BaBAsO5 (P3121); DFT (r2SCAN); mass density 4.57 g cm⁻³; energy relative to competing phases -22 meV atom⁻¹; cohesive energy 5.56 eV atom⁻¹
Li2La2Co15 (R-3m); DFT (r2SCAN); mass density 7.66 g cm⁻³; energy relative to competing phases 43 meV atom⁻¹; cohesive energy 4.28 eV atom⁻¹; electronic DOS g(E$_F$) 0.77 per eV per atom
MgMnF$_5$ (C2/c); r2SCAN+U; mass density 3.40 g cm⁻³; energy relative to competing phases 98 meV atom⁻¹
Ga$_2$Ge$_2$O$_7$ (P2$_1$/c); DFT (r2SCAN); mass density 4.987 g cm⁻³; energy relative to competing phases 63 meV atom⁻¹; cohesive energy 4.87 eV atom⁻¹
Sr$_4$RuNbO$_8$ (Cmmm); DFT (r2SCAN); mass density 5.63 g cm⁻³; energy relative to competing phases 13 meV atom⁻¹; cohesive energy 5.84 eV atom⁻¹
A15 Ti$_3$Pd; OFR2; mass density 6.59 g cm⁻³; electronic DOS g(E$_F$) 1.32 per eV per atom
SrInF5 (C2/c); DFT (r2SCAN); mass density 5.54 g cm⁻³; energy relative to competing phases -4 meV atom⁻¹; cohesive energy 4.68 eV atom⁻¹
PtAg3 (Pm-3m); DFT (r2SCAN); mass density 12.94 g cm⁻³; energy relative to competing phases 27 meV atom⁻¹; cohesive energy 3.58 eV atom⁻¹; electronic DOS g(E$_F$) 0.30 per eV per atom